Calculations on the SrZr<sub>0.25</sub>Ti<sub>0.75</sub>O<sub>3</sub>/CaSnO<sub>3</sub> heterojunction grown on NdGaO<sub>3</sub>(001) with a dielectric-dependent hybrid with spin–orbit coupling (remark: this method failed a lab check: barrier for electrons) yield a CBO (CaSnO<sub>3</sub> − SrZr<sub>0.25</sub>Ti<sub>0.75</sub>O<sub>3</sub>) of 0.670 eV.
With DFT-r2SCAN, we obtain for the (101) surface plane of Na<sub>3</sub>CuTa<sub>4</sub>O<sub>12</sub> (space group P-4m2, tetragonal) a specific surface energy of 1.32 J m⁻².
Calculations on MgInF3 (space group Pm-3m) with derived from HSE06 and from an estimate of the branch point (r2SCAN+rVV10) yield a shifted branch-point energy relative to the valence band maximum of 1.390 eV.
Calculations on InAlTeO<sub>6</sub> (space group P321, trigonal) with r2SCAN+rVV10 yield a bulk modulus B of 193 GPa.
With r2SCAN+rVV10, we obtain for the trigonal SnS<sub>2</sub> (0001)/hexagonal BN (0001) interface a work of separation (WoS) of 0.292 J m⁻², a shortest nearest-neighbour distance across the interface of 3.39 angstrom and an interface dipole of 0.190 eV.
Calculations on the fcc Au (111)/trigonal CaMg<sub>2</sub>As<sub>2</sub> (0001) interface with r2SCAN+rVV10 (remark: this method failed a lab check: work of separation) yield a work of separation (WoS) of 1.39 J m⁻².
With r2SCAN+rVV10 with HSE06 band edges, we obtain for tetragonal Ta<sub>2</sub>Ni (101) on a cubic BN (110) substrate (remark: this method failed a lab check: a barrier's change between two metals on one substrate) an electron injection barrier of 2.99 eV and a hole injection barrier of 2.80 eV.
Calculations on the hexagonal Nb<sub>2</sub>GaC (0001)/cubic ZrO<sub>2</sub> (111) interface with r2SCAN+rVV10 yield a shortest nearest-neighbour distance across the interface of 2.17 angstrom and an interface dipole of 0.881 eV.
Calculations on fcc Pt (111) on an antifluorite K<sub>2</sub>Te (111) substrate, fit 2 with r2SCAN+rVV10 with HSE06 band edges (remark: this method failed a lab check: a barrier's change between two metals on one substrate) yield an electron injection barrier of 0.175 eV and a hole injection barrier of 2.61 eV.
With r2SCAN+rVV10, we obtain for P6/mmm LaGa2(10-11) on F-43m BN(110) (remark: this method failed a lab check: work of separation) a work of separation (WoS) of 1.01 J m⁻².
With r2SCAN+rVV10 with HSE06 band edges, we obtain for the cuprite Cu<sub>2</sub>O (111)/orthorhombic Na<sub>2</sub>PtO<sub>2</sub> (011) interface a VBO (Cu<sub>2</sub>O − Na<sub>2</sub>PtO<sub>2</sub>) of 0.0468 eV and a CBO (Cu<sub>2</sub>O − Na<sub>2</sub>PtO<sub>2</sub>) of -1.19 eV.
With HSE06 with spin–orbit coupling, we obtain for the In<sub>0.25</sub>Ga<sub>0.75</sub>As<sub>0.8125</sub>P<sub>0.1875</sub>/GaAs heterojunction grown on GaAs(001) a CBO (GaAs − In<sub>0.25</sub>Ga<sub>0.75</sub>As<sub>0.8125</sub>P<sub>0.1875</sub>) of 0.132 eV, a VBO (In<sub>0.25</sub>Ga<sub>0.75</sub>As<sub>0.8125</sub>P<sub>0.1875</sub> − GaAs) of 0.00669 eV, a calculated bandgap of In<sub>0.25</sub>Ga<sub>0.75</sub>As<sub>0.8125</sub>P<sub>0.1875</sub> of 1.17 eV and a calculated bandgap of GaAs of 1.30 eV.
Calculations on fcc Rh (110) on a rock-salt MgO (100) substrate, fit 2 with r2SCAN+rVV10 with HSE06 band edges (remark: this method failed a lab check: a barrier's change between two metals on one substrate) yield an electron injection barrier of 3.43 eV and a hole injection barrier of 3.27 eV.
Calculations on Fm-3m LiBr(100) on I-42d CuGaSe2(110), fit 2 with r2SCAN+rVV10 yield a work of separation (WoS) of 0.281 J m⁻², a shortest nearest-neighbour distance across the interface of 2.62 angstrom and an interface dipole of -0.502 eV.
With HSE06 with spin–orbit coupling, we obtain for the AlAsP (P content 93.75%)/ZnMgS (Zn content 43.75%) heterojunction grown on AlAs<sub>0.0625</sub>P<sub>0.9375</sub>(110) a VBO (AlAs<sub>0.0625</sub>P<sub>0.9375</sub> − Zn<sub>0.4375</sub>Mg<sub>0.5625</sub>S) of 1.28 eV, a calculated bandgap of AlAs<sub>0.0625</sub>P<sub>0.9375</sub> of 2.21 eV and a calculated bandgap of Zn<sub>0.4375</sub>Mg<sub>0.5625</sub>S of 3.94 eV.
With DFT-r2SCAN, we obtain for Sc<sub>3</sub>AlO<sub>2</sub> (space group P6<sub>3</sub>/mmc, hexagonal) a bulk modulus B of 130 GPa.
With DFT-r2SCAN, we obtain for MgVO2 (space group I41/amd) a magnetization M of 0.00 μB per atom.
Calculations on the hexagonal Ru (10-10)/cubic SrO (100) interface, fit 2 with r2SCAN+rVV10 yield a shortest nearest-neighbour distance across the interface of 2.05 angstrom and an interface dipole of 2.87 eV.
Calculations on the cubic ThN (100)/cubic CaS (100) interface with r2SCAN+rVV10 yield a shortest nearest-neighbour distance across the interface of 2.62 angstrom and an interface dipole of 0.236 eV.
With HSE06 with spin–orbit coupling, we obtain for the HgCdTe (Hg content 68.75%)/CdTe heterojunction grown on CdTe(001) a CBO (CdTe − Hg<sub>0.6875</sub>Cd<sub>0.3125</sub>Te) of 0.822 eV, a VBO (Hg<sub>0.6875</sub>Cd<sub>0.3125</sub>Te − CdTe) of 0.339 eV, a calculated bandgap of Hg<sub>0.6875</sub>Cd<sub>0.3125</sub>Te of 0.105 eV and a calculated bandgap of CdTe of 1.27 eV.
With r2SCAN+rVV10 with HSE06 band edges, we obtain for Fm-3m NaF(100) on Pnnm CaCl2(100) a VBO (NaF − CaCl<sub>2</sub>) of -1.94 eV and a CBO (NaF − CaCl<sub>2</sub>) of -0.147 eV.
Calculations on the cubic CaF<sub>2</sub> (111)/cubic KBr (100) interface with r2SCAN+rVV10 yield a work of separation (WoS) of 0.236 J m⁻², a shortest nearest-neighbour distance across the interface of 2.83 angstrom and an interface dipole of 0.423 eV.
With HSE06 with spin–orbit coupling, we obtain for the GaAsP (P content 50%)/MgS heterojunction grown on Ge(110) (remark: this method failed a lab check: barrier for electrons) a CBO (MgS − GaAs<sub>0.5</sub>P<sub>0.5</sub>) of 0.378 eV.
Calculations on Fm-3m BaF2(111) on Fm-3m Cs2TeCl6(111) with r2SCAN+rVV10 with HSE06 band edges yield a VBO (BaF<sub>2</sub> − Cs<sub>2</sub>TeCl<sub>6</sub>) of -2.50 eV and a CBO (BaF<sub>2</sub> − Cs<sub>2</sub>TeCl<sub>6</sub>) of 3.15 eV.
With r2SCAN+rVV10, we obtain for the rutile IrO<sub>2</sub> (101)/TiO<sub>2</sub> (101) [P4<sub>2</sub>/mnm] interface a shortest nearest-neighbour distance across the interface of 1.97 angstrom and an interface dipole of -0.308 eV.
With r2SCAN+rVV10 with HSE06 band edges, we obtain for the orthorhombic Ge<sub>2</sub>ON<sub>2</sub> (110)/hexagonal AlN (11-20) interface a VBO (Ge<sub>2</sub>ON<sub>2</sub> − AlN) of -0.872 eV and a CBO (Ge<sub>2</sub>ON<sub>2</sub> − AlN) of -2.06 eV.
Calculations on the monoclinic CuAl (001)/cubic AlSb (100) interface, fit 2 with r2SCAN+rVV10 yield a shortest nearest-neighbour distance across the interface of 2.38 angstrom and an interface dipole of -0.803 eV.
Calculations on orthorhombic RuB<sub>2</sub> (110) on an orthorhombic SrSnO<sub>3</sub> (001) substrate with r2SCAN+rVV10 with HSE06 band edges (remark: this method failed a lab check: a barrier's change between two metals on one substrate) yield an electron injection barrier of 0.294 eV and a hole injection barrier of 3.28 eV.
Calculations on the face-centered cubic Ag (100)/cubic ZrN (100) interface with r2SCAN+rVV10 yield a work of separation (WoS) of 1.60 J m⁻², a shortest nearest-neighbour distance across the interface of 2.59 angstrom and a contact potential V<sub>c</sub> of 2.16 eV.
With r2SCAN+rVV10 with HSE06 band edges, we obtain for P63mc MgTe(10-10) on Pmn21 Cu3AsS4(010) a VBO (MgTe − Cu<sub>3</sub>AsS<sub>4</sub>) of -0.661 eV and a CBO (MgTe − Cu<sub>3</sub>AsS<sub>4</sub>) of 1.48 eV.
With r2SCAN+rVV10, we obtain for the fcc Pt (100)/orthorhombic Zn<sub>2</sub>SnO<sub>4</sub> (001) [spinel (100)] interface (remark: this method failed a lab check: work of separation) a work of separation (WoS) of 1.92 J m⁻².
With r2SCAN+rVV10 with HSE06 band edges, we obtain for orthorhombic Ni<sub>3</sub>B (010) on a tetragonal ZnCN<sub>2</sub> (110) substrate (remark: this method failed a lab check: a barrier's change between two metals on one substrate) an electron injection barrier of 2.61 eV and a hole injection barrier of 2.31 eV.